[DFT (LDA)] AlB5N6 in Cm, sheet, 1 layer (remark: doubtful: it includes the strain energy of another functional's geometry): E_f = -1.3 eV/atom
[PBE+D3(BJ)] FeVS2Te2 in Cm, no. 8, sheet, 1L: E_f = -0.3 eV/atom
[PBE+D3(BJ)] PbSnI4 in P2/m, no. 10, sheet, 1L: E_f = -0.8 eV/atom
[DFT-PBEsol] Sr2HfRuO6 in I4/m: E_f = -2.7 eV/atom
[DFT-PBE] Ta2NbC3 in Immm, no. 71 (remark: doubtful: it includes the strain energy of another functional's geometry): E_f = -0.6 eV/atom
[DFT (LDA)] BaMg2Sb2 in P-3m1, no. 164 (remark: doubtful: it includes the strain energy of another functional's geometry): E_f = -0.8 eV/atom
[PBE+D3(BJ)] HfSn2S5Se in Cm, no. 8: E_f = -0.8 eV/atom
[rSCAN] CsRbScTlCl6 in F-43m, no. 216 (remark: doubtful: it includes the strain energy of another functional's geometry): E_f = -2.1 eV/atom
[DFT-PBEsol] GaAl4As2P3 in P1: E_f = -0.5 eV/atom
[MS2] CsBa2 in P63/mmc, no. 194 (remark: doubtful: it includes the strain energy of another functional's geometry): E_f = 0.2 eV/atom
[PET-MAD-S 1.6 (machine-learned potential)] ordered Mg0.5Zn0.5Cl2 in C2/m, no. 12, sheet, 1L (remark: doubtful: it includes the strain energy of another functional's geometry): E_f = -1.7 eV/atom
[DFT-PBEsol] ordered Ba0.5Sr0.5Si2 in I-4m2, no. 119: E_f = -0.4 eV/atom
[DFT (LDA)] SnSi2C3 in Imm2, no. 44: E_f = 0.6 eV/atom
[PBE+D3(BJ)] NbSSe in R3m, no. 160, sheet, 1L: E_f = -0.9 eV/atom
[rSCAN] scheelite-type LuVO4 in I41/a (remark: doubtful: it includes the strain energy of another functional's geometry): E_f = -3.3 eV/atom
[DFT-PBE] Co4Mn3WP4 in Pm, no. 6: E_f = -0.6 eV/atom